First-principles data

Crystal & Space group & Functional & Mean atomic volume [A^3/atom] \\
\hline
CsLiSn2S5 & P1 & DFT (r2SCAN) & 29.1 \\
TlYI4 & P2/c & DFT (r2SCAN) & 46.6 \\